Within transition-state theory on RPBE//r2SCAN+rVV10, the reaction CH3* → CH2* + H* (decomposition of an adsorbed fragment; the group's H moves to a surface Al atom that is two bonds from its site, and its C atom bonds to a surface As atom that is bonded to its site) at two bonded surface atoms (Al-CH3 and As-H) on (110)-oriented AlAs surface, otherwise free of adsorbates (cell area 1.36 nm²) (remark: r2SCAN+rVV10 missed its lab check on barriers) is found to have a lg(k/s⁻¹) for passage through the transition state at 400 °C of -9.0, a lg(k/s⁻¹) for passage through the transition state at 550 °C of -5.0 and a lg(k/s⁻¹) for passage through the transition state at 700 °C of -2.3.
Within RPBE//rev-vdW-DF2, SiICH3* → SiCH3* + I* on the Mo/Si-terminated (110) surface of tetragonal MoSi2 (remark: not checked against measurements) is found to have a reaction energy with each species adsorbed separately of -0.59 eV.
Within PBE0-D3(BJ) on r2SCAN+rVV10 geometries, the reaction C=C + NH3 → C(NH2)-CH of one molecule with one C=C bond in hydrogenated amorphous carbon with 36 atomic percent hydrogen (simulated as C96H54) (minimum encountered when sampling such bonds) (remark: the same calculation in r2SCAN+rVV10 missed its lab check on reaction energies; the glass is a bond-switching model) is found to have an E(product) − E(empty glass) − E(free molecule) of -1.09 eV.
Within optB88-vdW//rev-vdW-DF2, *N2H4 → *NH2NH + *H on Ir(111) predosed with chlorine to 7.8 atoms nm⁻² (supercell area of 1.03 nm²) (remark: the same calculation in rev-vdW-DF2 missed its lab check on clean surfaces' barriers; the barrier may be too high, as the path starts above the reactants' lowest state; the layer rearranges into a higher form than its reference, and a lower one may exist; the search may have missed a lower arrangement of the layer; any barrier to entering the layer is left out) is found to have a transition-state energy referenced to the vapour-phase reactant of -0.53 eV.